Simulation summary

- Cu14ZnSi4 (I-42d): r2SCAN, from the optical spectrum plasma frequency of the conduction electrons 4.26 eV
- Nd14Bi6O15 (Amm2): r2SCAN, from the optical spectrum plasma frequency of the conduction electrons 4.09 eV
- MgHf6N8 (Fm-3m): r2SCAN, from the optical spectrum plasma frequency of the conduction electrons 5.32 eV
- Y2ON (I41/amd): r2SCAN, from the optical spectrum plasma frequency of the conduction electrons 5.83 eV
- ZnSn3O6 (Ia-3): r2SCAN, from the optical spectrum plasma frequency of the conduction electrons 2.19 eV
- Zr3AlN (Cmcm): r2SCAN, from the optical spectrum plasma frequency of the conduction electrons 3.73 eV
- Au2Be3 (Cmcm), wavelength: 633, thickness: 10: r2SCAN, from the optical spectrum plasma frequency of the conduction electrons 7.30 eV
- Li3BC2 (C2/m): r2SCAN, from the optical spectrum plasma frequency of the conduction electrons 4.88 eV
- LiY3O3N (Pm-3m): r2SCAN, from the optical spectrum plasma frequency of the conduction electrons 4.44 eV
- hcp Al: r2SCAN, from the optical spectrum plasma frequency of the conduction electrons 12.76 eV [expt.: Al (Fm-3m): plasma energy = 15.2 eV (from fit of measured dielectric function to free-electron model, optical)]
- Ho5Al4 (P63/mcm): r2SCAN, from the optical spectrum plasma frequency of the conduction electrons 1.90 eV
- RbO2 (I4/mmm): r2SCAN+rVV10, from the optical spectrum plasma frequency of the conduction electrons 0.83 eV
- In3SnO6 (Ia-3): r2SCAN+rVV10, from the optical spectrum plasma frequency of the conduction electrons 3.13 eV
- Mg10Ti4TaCO9N5 (P3m1): r2SCAN, from the optical spectrum plasma frequency of the conduction electrons 2.72 eV
- Ti4Ge2N7 (R-3m): r2SCAN, from the optical spectrum plasma frequency of the conduction electrons 3.72 eV
- Sc4Si7 (Fmm2): r2SCAN, from the optical spectrum plasma frequency of the conduction electrons 2.93 eV